DFT results

With GGA-PBEsol, we obtain for Pt2Si [P-62m] (-3% biaxial strain in the (0001) plane) a perpendicular strain ε_⊥ along the (0001) normal of 4.870 %. Calculations on Zn2PCl [P3m1] (-3.6% biaxial strain in the (0001) plane) with PBE+D3(BJ) yield a perpendicular strain ε_⊥ along the (0001) normal of 1.935 %.